Computed values

According to HISS, MAX-phase V₂GaC (uniaxial strain ∥ [112̄0]: +3.6%) has a volume of 11.6 Å³/atom. At the EAM (force field) level, WMoPt₂ in P4/mmm shows a volume of 16.2 Å³/atom. At the PET-OMat-S (machine-learned potential) level, MnNi₂Ga in Fm3̄m shows a volume of 12.1 Å³/atom. At the PBEsol level, BaMgZrSe₄ in P4/nbm (ε_biax = +2.4% in the (001) plane) shows a volume of 32.2 Å³/atom. According to HSE06, NaCaBN₂ in I4̄m2 has a volume of 17.8 Å³/atom. According to HSE06, NbMoN in P4/nmm has a volume of 12.2 Å³/atom. According to r²SCAN-L, Cu₃Pt in I4/mmm has a volume of 12.8 Å³/atom. At the PBEsol level, Nb₂MoZn in P4/mmm shows a volume of 16.0 Å³/atom. According to PET-MAD-S 1.6 (machine-learned potential), Zn₄SeS₂Te in I4̄ (ε_biax = -1% in the (100) plane) has a volume of 22.2 Å³/atom. At the LDA level, ZnInNO in Pmc2₁ shows a volume of 13.3 Å³/atom. According to r²SCAN, Mg₄IrCu in I422 (pressure: 10 GPa) has a volume of 16.1 Å³/atom. According to PBEsol, LaRhGa3 in I4mm has a volume of 19.3 Å³/atom. At the PET-OMat-S (machine-learned potential) level, RuIn₃ in P4₂/mnm shows a volume of 23.1 Å³/atom. At the r²SCAN level, MgAuPtAl in F4̄3m shows a volume of 15.7 Å³/atom. According to SevenNet-0 (machine-learned potential), Rb₂K₃NaO₂Te in Pmm2 has a volume of 33.8 Å³/atom. According to r²SCAN, YInGaAlAs₄ in Pm has a volume of 26.8 Å³/atom.